Simulation summary

We ran PBE0-D3(BJ) on r2SCAN+rVV10 geometries on the reaction Ti-O + NH3 → Ti-NH2 + H-O of one molecule with one Ti-O bond in TiSi$_2$O$_6$ with an amorphous structure (for a single site chosen for its low-energy transition state, bond length 1.82 Å, the Ti under attack bound to 6 O and the departing O to 1 Si and 1 Ti at 140° to that bond) (remark: a learned potential made the glass) and found that its calculated E$_{LUMO}$ − E$_{HOMO}$ at Γ for the starting cell without the molecule is 5.79 eV and its calculated Γ–Γ gap of the periodic cell at the reactant-complex geometry is 5.57 eV.

We ran PBE0-D3(BJ) on r2SCAN+rVV10 geometries on the reaction Zr-O + HCl → Zr-Cl + H-O of one molecule with one Zr-O bond in Zr$_2$Al$_2$O$_7$ with an amorphous structure (for cleavage of one typical Zr–O bond of length 2.32 Å, Zr center bound to 8 O, departing O bound to 2 Al and 2 Zr, angles at O of 95°, 97° and 107° to the bond) (remark: a learned potential made the glass; the molecule falls apart with no barrier; the attacked bond doesn't fully break) and found that its calculated zone-centre energy gap of the cell at the product geometry is 5.98 eV.